First-principles data

hybrid DFT (HSE06) gives La5PbSiO12 (space group C2) (remark: doubtful: the cell and its end members may not have kept one structure) a La5Pb2O12–La5Si2O12 mixing energy (C2/m endmembers as reference) of -12.98 meV per atom.